First-principles data

[LAK on r2SCAN geometries] amorphous In-Ga-Zn oxide (In:Ga:Zn = 1:3:6), Zn atom (bonded to 4 O and 1 H; to 4 O without the defect; 1.75 Å from the defect) at an O vacancy holding one H (charge -1; as H on metal; the missing O was bonded to 1 Ga and 3 Zn; nearest metals Zn at 1.4 Å, Zn at 1.4 Å, Zn at 1.6 Å, Zn at 3.4 Å and Zn at 3.4 Å) (remark: such values missed their lab check; a learned potential made the glass; metals trap two of the electrons, and in HSE06 such forms are almost never as stable as charge +1): quadrupole coupling C_Q of ⁶⁷Zn = 9.0 MHz
[LAK on r2SCAN geometries] amorphous oxide of In and Zn in the atomic ratio 1:1, Zn atom (bonded to 4 O; 2.47 Å from the defect) at interstitial H (charge +1; as a hydroxyl; nearest metals Zn at 2.3 Å, Zn at 2.5 Å, In at 2.6 Å, Zn at 2.9 Å and In at 2.9 Å) (remark: such values missed their lab check; a learned potential made the glass): quadrupole coupling C_Q of ⁶⁷Zn = 23.3 MHz
[LAK on r2SCAN geometries] amorphous InGaZnO4 with a low mass density of 5.24 g cm⁻³, Zn atom (bonded to 4 O; 3.70 Å from the defect) at an O vacancy holding one H (charge -1; as H on metal; the missing O was bonded to 1 Ga and 2 Zn; nearest metals Zn at 1.6 Å, Ga at 1.7 Å, Zn at 2.1 Å, Zn at 2.8 Å and Zn at 3.7 Å) (remark: such values missed their lab check; a learned potential made the glass; it may ionize in a larger cell; metals trap two of the electrons, and in HSE06 such forms are almost never as stable as charge +1): quadrupole coupling C_Q of ⁶⁷Zn = 24.6 MHz
[LAK on r2SCAN geometries] amorphous In-Ga-Zn-O (In:Ga:Zn = 1:1:2), Zn atom (bonded to 4 O at 1.89 to 2.22 Å), quenched, defect-free, sample ID 5 (remark: such values missed their lab check; a learned potential made the glass; the sign means little, as η is near 1): quadrupole coupling C_Q of ⁶⁷Zn = -29.7 MHz
[HSE06 on r2SCAN geometries] amorphous In-Ga-Zn-O (In:Ga:Zn = 2:1:2), Zn atom (bonded to 4 O; 3.19 Å from the defect) at an O vacancy holding one H (charge +1; as H on metal; the missing O was bonded to 1 In and 2 Ga; nearest metals Ga at 2.1 Å, Ga at 2.4 Å, In at 2.7 Å, Zn at 3.2 Å and Zn at 3.2 Å) (remark: such values missed their lab check; a learned potential made the glass): quadrupole coupling C_Q of ⁶⁷Zn = -15.5 MHz
[r2SCAN] amorphous In-Ga-Zn oxide (In:Ga:Zn = 3:1:2), Zn atom (bonded to 4 O; 3.97 Å from the defect) at an O vacancy (charge 0; the missing O was bonded to 3 In and 1 Zn; nearest metals Zn at 1.5 Å, In at 2.0 Å, In at 2.4 Å, In at 2.7 Å and In at 3.4 Å) (remark: such values missed their lab check; a learned potential made the glass; includes a lasting rearrangement of the glass): quadrupole coupling C_Q of ⁶⁷Zn = 24.6 MHz, field-gradient asymmetry η = 0.27
[r2SCAN] amorphous oxide of Ga and Zn in the atomic ratio 1:2, Zn atom (bonded to 4 O; 3.45 Å from the defect) at an O vacancy holding one H (charge +1; as H on metal; the missing O was bonded to 2 Ga and 1 Zn; nearest metals Ga at 1.8 Å, Zn at 1.9 Å, Zn at 2.5 Å, Ga at 3.2 Å and Zn at 3.6 Å) (remark: such values missed their lab check; a learned potential made the glass; includes a lasting rearrangement of the glass): quadrupole coupling C_Q of ⁶⁷Zn = -17.6 MHz, field-gradient asymmetry η = 0.51
[r2SCAN] amorphous oxide of In and Zn in the atomic ratio 1:3, Zn atom (bonded to 4 O; 1.88 Å from the defect) at an O vacancy (charge +2; the missing O was bonded to 1 In and 3 Zn; nearest metals Zn at 1.9 Å, In at 2.6 Å, Zn at 2.7 Å, Zn at 2.7 Å and Zn at 3.1 Å) (remark: such values missed their lab check; a learned potential made the glass; the sign means little, as η is near 1): quadrupole coupling C_Q of ⁶⁷Zn = -12.0 MHz, field-gradient asymmetry η = 0.99